With HSE, we obtain for substitutional Ga on the Al site in MgZr6Al [P4/mmm, tetragonal] (substituted fraction x = 1/4) a substitutional energy of -0.12 eV.
Calculations on substitutional Mo on the vanadium site in V2W [Fd-3m, cubic] (substituted fraction x = 1/16) with SCAN+rVV10 (remark: doubtful: it includes the strain energy of another functional's geometry) yield a substitutional energy of 0.55 eV.